Computed values

Formula & Space group & Case & Theory & Density of states within about 0.4 eV of the Fermi level [states/eV per atom] \\
\hline
Pt1 S4 Te4 Zr3 & No. 6 & bromine at the sulfur position (Br_S) (site 1 of 4), 1 of 8 replaced & LDA & 0.265 \\